{"formula": "hexagonal K2TlBi", "sg": "P6_3/mmc", "xc": "DFT-PBE", "magnetic moment [μB per atom]": 0.0}
{"formula": "BiCoO3", "sg": "Pbcm", "xc": "r2SCAN+U", "magnetic moment [μB per atom]": 0.0}
{"formula": "Ge2HS4Cl", "sg": "P1", "xc": "r2SCAN+D4", "magnetic moment [μB per atom]": 0.0}
{"formula": "rhombohedral UTi4C2N3", "sg": "R-3m", "xc": "DFT (r2SCAN)", "remark": "the magnetic order is undecided", "magnetic moment [μB per atom]": 0.0}
{"formula": "orthorhombic Ta3Ni3OsB", "sg": "Cmcm", "xc": "DFT-PBE", "magnetic moment [μB per atom]": 0.0}
{"formula": "VMnB4", "sg": "P6/mmm", "xc": "DFT (r2SCAN)", "magnetic moment [μB per atom]": 0.0}
{"formula": "monoclinic BiAu3I6", "sg": "C2/m", "xc": "r2SCAN+rVV10", "magnetic moment [μB per atom]": 0.0}
{"formula": "rhombohedral VNiRu3Be3", "sg": "R-3m", "xc": "DFT (r2SCAN)", "magnetic moment [μB per atom]": 0.0}
{"formula": "ZnCoAl4O8", "sg": "F-43m", "xc": "r2SCAN+U", "magnetic moment [μB per atom]": 0.0}
{"formula": "BaBeSe2", "sg": "I-42d", "xc": "hybrid DFT (HSE06)", "magnetic moment [μB per atom]": 0.0}
{"formula": "Ruddlesden–Popper Sr3V2O7", "xc": "r2SCAN+U", "magnetic moment [μB per atom]": 0.0}
{"formula": "monoclinic BaHfSiO5", "sg": "C2/c", "xc": "DFT (r2SCAN)", "magnetic moment [μB per atom]": 0.0}
{"formula": "rhombohedral Ba2Ni9B6", "sg": "R-3m", "xc": "DFT-PBE", "magnetic moment [μB per atom]": 0.0}
{"formula": "rhombohedral BiSb3Te3", "sg": "R3m", "xc": "r2SCAN+rVV10", "magnetic moment [μB per atom]": 0.0}
{"formula": "rhombohedral CsLiZn3Se4", "sg": "R3m", "xc": "DFT (r2SCAN)", "magnetic moment [μB per atom]": 0.0}
{"formula": "orthorhombic BaGeN2", "sg": "Cmce", "xc": "DFT-PBE", "magnetic moment [μB per atom]": 0.0}